Calculated properties

When HfTaGe2As2 in P4mm (gap: HSE06, wavelength: 365, period: 100, width: 30, height: 150) is calculated with Meep, on PBEsol, the wire-grid PER at 365 nm is 46.3 dB and the 365 nm transmittance as a wire-grid polarizer is 61 %.
We ran Meep, on r2SCAN with the gap of HSE06 on the calcium copper oxide CaCu2O4 in I41/a and found that its wire-grid PER at 365 nm is 17.7 dB and its 365 nm transmittance as a wire-grid polarizer is 73 %.
We ran Meep, on r2SCAN on intermetallic Re3CoIr in Cmcm (gap: HSE06, wavelength: 365, period: 100, width: 30, height: 150) and found that its wire-grid PER at 365 nm is 44.2 dB and its 365 nm transmittance as a wire-grid polarizer is 63 %.
We ran Meep, on r2SCAN with the gap of HSE06 on the scandium niobium oxide ScNb3O6 in P6322 (gap: HSE06, wavelength: 365, period: 100, width: 30, height: 150) and found that its wire-grid PER at 365 nm is 23.4 dB and its 365 nm transmittance as a wire-grid polarizer is 68 %.